crystal  system  functional  remark  ⁷⁵As isotropic hyperfine coupling constant a<sub>iso</sub> [MHz]  axial component T of the As-75 hyperfine tensor (A∥ = a<sub>iso</sub> + 2T) [MHz]
GaAs  Pt<sub>Ga</sub> defect, charge 0, spin 3/2, about Td symmetry, nucleus: As with 4 Ga at 2.45 to 2.46 Å, 6.18 Å from the atom with the most spin, mean of 12 alike  PBEsol on HSE06 geometries  the ground state is unsure; the isotropic part lacks core polarization; in a test radical the isotropic part was over 25% off the all-electron value  15.7  3.88
GaP  As<sub>Ga</sub> defect, charge -1, spin 1/2, about C3v symmetry, nucleus: As with 3 P at 2.40 to 2.42 Å, part of the defect and with the most spin  HSE  the isotropic part lacks core polarization; in a test radical the isotropic part was over 25% off the all-electron value  1618  114